Simulation summary

According to GGA-PBE, a substitutional S impurity at the P site in BaPd2PAs [P4/mmm] (doped with 25% sulfur) (remark: doubtful) has a density of states within about 0.4 eV of the Fermi energy of 0.408 states/eV per atom.